When an ordered substitutional alloy with Y occupying 1/4 of the Al sites in aluminium nitride (P6$_{3}$mc) (wurtzite, charge-neutral Al$_{3}$YN$_{4}$ cell, space group P3m1, Y occupying entire (0001) planes, (10$\bar{1}$0)[$\bar{1}$2$\bar{1}$0] shear with all other stress components relaxed) is calculated with r2SCAN (remark: the cell distorts with no load, and only one orientation of that was followed; a plane has slipped, so the cell is no longer wurtzite), the strain normal to the plane (at 1.4% shear strain) is 0.0 %, the strain normal to the plane (at 3.5% shear strain) is 0.1 %, the strain normal to the plane (at 7% shear strain) is 0.5 %, the strain normal to the plane (at 10.5% shear strain) is 1.0 %, the strain normal to the plane (at 14% shear strain) is 1.7 % and the strain normal to the plane (at 17.5% shear strain) is 2.5 %. When elemental silicon (P6$_{3}$/mmc) (hexagonal-diamond structure, in shear on (0001) along [2-1-10], other stresses relaxed) is calculated with r2SCAN, the strain normal to the plane (at 1.4% shear strain) is 0.0 %, the strain normal to the plane (at 3.5% shear strain) is 0.0 %, the strain normal to the plane (at 7% shear strain) is 0.0 %, the strain normal to the plane (at 10.5% shear strain) is -0.1 %, the strain normal to the plane (at 14% shear strain) is -0.1 % and the strain normal to the plane (at 17.5% shear strain) is -0.2 %. We ran r2SCAN on W5Si3 (I4/mcm) (W5Si3-type structure, in shear on (110) along [1-11], other stresses relaxed) and found that its strain normal to the plane (at 21% shear strain) is 3.4 %, its strain normal to the plane (at 22.8% shear strain) is 4.1 % and its strain normal to the plane (at 24.5% shear strain) is 4.8 %. We ran PBEsol on elemental iron (Im$\bar{3}$m) (pure shear stress on the (110) plane in the [001] direction) (remark: past the first instability in PBEsol) and found that its strain normal to the plane (at 24.5% shear strain) is 8.2 %, its strain normal to the plane (at 28% shear strain) is 9.8 %, its strain normal to the plane (at 31.5% shear strain) is 11.4 % and its strain normal to the plane (at 35% shear strain) is 12.9 %. When carborundum (P6$_{3}$mc) (6H structure, (0001)[1$\bar{1}$00] shear strain applied, other strain components free to relax) is calculated with r2SCAN, the strain normal to the plane (at 1.4% shear strain) is 0.0 %, the strain normal to the plane (at 3.5% shear strain) is 0.0 %, the strain normal to the plane (at 7% shear strain) is 0.1 %, the strain normal to the plane (at 10.5% shear strain) is 0.2 %, the strain normal to the plane (at 14% shear strain) is 0.4 % and the strain normal to the plane (at 17.5% shear strain) is 0.5 %. When zirconium(III) nitride (Fm$\bar{3}$m) (biaxial tension, ε$_{xx}$ = ε$_{yy}$, σ$_{zz}$ = 0, z ⊥ (110)) is calculated with r2SCAN, the strain normal to the plane (at 0.8% biaxial strain) is -0.6 %, the strain normal to the plane (at 2% biaxial strain) is -1.4 %, the strain normal to the plane (at 4% biaxial strain) is -2.5 %, the strain normal to the plane (at 6% biaxial strain) is -3.5 % and the strain normal to the plane (at 8% biaxial strain) is -4.3 %. When zinc telluride (F$\bar{4}$3m) (pure shear stress on the (111) plane in the [11$\bar{2}$] direction) is calculated with r2SCAN, the strain normal to the plane (at 21% shear strain) is -0.2 %, the strain normal to the plane (at 24.5% shear strain) is -0.3 %, the strain normal to the plane (at 28% shear strain) is -0.6 %, the strain normal to the plane (at 31.5% shear strain) is -0.9 %, the strain normal to the plane (at 35% shear strain) is -1.2 % and the strain normal to the plane (at 38.5% shear strain) is -1.5 %. We ran r2SCAN on zirconium trialuminide (I4/mmm) (D0₂₃ structure, (010)[100] shear, all other stresses relaxed) and found that its strain normal to the plane (at 1.4% shear strain) is 0.0 %, its strain normal to the plane (at 3.5% shear strain) is 0.2 %, its strain normal to the plane (at 7% shear strain) is 0.6 %, its strain normal to the plane (at 10.5% shear strain) is 1.3 %, its strain normal to the plane (at 14% shear strain) is 2.3 % and its strain normal to the plane (at 17.5% shear strain) is 3.6 %.